DFT (r2SCAN) run on SrCo2As2 (No. 139), (103) facet, top layer Co, then As finished: work function φ = 3.67 eV
DFT (r2SCAN) run on BaY4S6 (No. 63), (001) facet, top layer half a layer of BaS, then S finished: work function φ = 2.96 eV
DFT (r2SCAN) run on Bi3O5 (No. 12), (310) facet, top layer Bi, then 2 O finished: work function φ = 4.43 eV
r2SCAN+rVV10 run on In4Te3Se (No. 13), (010) facet, top layer In2Te2, then In2TeSe finished: work function φ = 4.31 eV
DFT (r2SCAN) run on FeB (I41/amd), (101) surface, ending in Fe over B and Fe finished: work function φ = 4.29 eV; vs measured: FeB (Pnma): work function 3.6 eV
DFT (r2SCAN) run on TiNiIrPt (No. 47), (001) facet, top layer TiIr, then NiPt finished: work function φ = 5.06 eV
DFT (r2SCAN) run on Zr3NiO (No. 63), (010) facet, top layer 2 O, then Zr finished: work function φ = 3.24 eV
DFT (r2SCAN) run on Rh3Ga5 (P-1), (01-1) surface, ending in half a plane of Ga over 2 Ga and Rh finished: work function φ = 4.53 eV